DFT results

* LuAu2 (I4/mmm, #139): DFT (r2SCAN) highest phonon frequency 148 cm-1, mean phonon frequency 90 cm-1, Debye temperature of the mean phonon frequency 173 K, widest phonon gap 0 cm-1, zero point energy 16.8 meV/atom, isochoric specific heat at 298 K 0.129 J/(g K)
* Ba3B2S6 (C2/c, #15): r2SCAN+rVV10 highest mode slope 6.2 cm-1/GPa, highest mode Gruneisen parameter 0.26, least Gruneisen parameter of modes from 50 cm-1 -0.3, bulk modulus 37 GPa
* 2H-GaP: DFT (r2SCAN) largest shear thickness coupling k2 0.1 %, largest clamped film e31f 0.07 C/m², largest harvesting figure 0.1 GPa
* VS (P63/mmc, #194): DFT (r2SCAN) rms displacement along one axis at 298 K (V) 0.075 Å, rms displacement along one axis at 298 K (S) 0.071 Å
* SrPtSi (P213, #198): PBEsol + spin-orbit coupling resistivity rise at 300 K 0.37 % per K, resistivity at 77 K 4.7 μΩ cm, resistivity of 8nm wire along best of three axes at 300 K 63 μΩ cm, current weighted mean free path at 300 K 15 nm, Drude lifetime at 300 K 27 fs, electronic thermal conductivity by Wiedemann Franz at 300 K 25 W/(m K)
* Zr3O (R-3c, #167), 300 K: DFT (r2SCAN) (remark: metallic, and in good metals electrons carry most of the heat; the lattice part leaves out scattering by electrons, so may be too high) electronic thermal conductivity by Wiedemann Franz at 300 K 13 W/(m K), lattice thermal conductivity (a) 15 W/(m K), lattice thermal conductivity (b) 15 W/(m K), lattice thermal conductivity (c) 18 W/(m K)
* CHA-type SiO2: DFT (r2SCAN) vibrational free energy (50 K) 105 meV/atom, vibrational free energy (100 K) 103 meV/atom, vibrational free energy (200 K) 96 meV/atom, vibrational free energy (298 K) 83 meV/atom, vibrational free energy (600 K) 16 meV/atom, vibrational free energy (1000 K) -123 meV/atom
* Ba6Hf5S16 (I4/mmm, #139), hole transport: r2SCAN + spin-orbit coupling (remark: The undoped crystal's own electrons and holes change the coefficient by 10 μV/K or more up to 10¹⁹ per cm³ at 900 K, and the second set's often at heavier doping and lower temperature too. Those values, of which some even have their sign reversed, hang on the gap, and on giving electrons and holes the same relaxation time. r2SCAN usually makes a gap too narrow. HSE06 gives these bands a gap of 1.32 eV) Seebeck coefficient at 900 K (doping 1e+18 per cm³) -24 μV/K, Seebeck coefficient at 900 K (doping 1e+19 per cm³) 520 μV/K, Seebeck coefficient at 900 K (doping 1e+20 per cm³) 351 μV/K, Seebeck coefficient at 900 K (doping 1e+21 per cm³) 156 μV/K